| Compound | Symmetry | System | Functional | Result |
|---|---|---|---|---|
| TiCu2 | Cmcm, #63 | (100)-oriented surface, 7.9 Å thick film | HISS | computed band gap 0.00 eV |
| NbW2Mo5 | I4/mmm | - | rMS-RPBEl | density of states within about 0.4 eV of the Fermi level 0.488 states/eV per atom |